Computed values

* NbK2SbO6 (Fm-3m): GW (G₀W₀@r2SCAN) calculated band gap 4.3 eV
* Al3PBiSb (P3m1): DFT-PBEsol lowest optical phonon frequency at Γ (imaginary shown as negative) 26.01 cm^-1
* ScIn2AlN4 (C2/m): DFT-PBEsol directional harmonic mean hole mass ⟨1/mh*⟩⁻¹ 0.479 m₀, polycrystalline shear modulus in the Voigt-Reuss-Hill approximation 118.3 GPa, modulus of elasticity (Hill average) 296.6 GPa, ν (Hill average) 0.253, aggregate compressional wave velocity VP 7.338 km s⁻¹
* KRhSe2 (R3m): DFT-PBEsol calculated band gap 0.7 eV
* full-Heusler SnPd2Hf: DFT-HSE06 bulk elastic modulus 162 GPa
* PbMo3 (Pm-3n): DFT-PBEsol volume 17 Å³/atom
* MoSbF6 (R-3): DFT-PBEsol largest on-site spin moment 1.910 μB
* Ba2SrPbTe2S2 (P2/m): DFT-r2SCAN highest Gamma-point phonon wavenumber of the calculated cell 179.4 cm^-1